First-principles data

MgNpO4 [Cmmm]; DFT (r2SCAN); electron effective mass 4.20 m_e
Eu2Cu6P5 [I4/mmm]; DFT (r2SCAN); interband ε2 (0.5 eV) 33; interband ε2 (0.75 eV) 25; interband ε2 (1 eV) 20; interband ε2 (1.25 eV) 16; interband ε2 (1.5 eV) 12; interband ε2 (2 eV) 12
RhPdBi [P4/nmm]; DFT (r2SCAN); mean Bader basin volume (Rh) 16.2 Å³; mean Bader basin volume (Pd) 19.1 Å³; mean Bader basin volume (Bi) 21.1 Å³
NbPt2Cu [Pmmn]; DFT (r2SCAN); states at the Fermi level 0.42 per eV per atom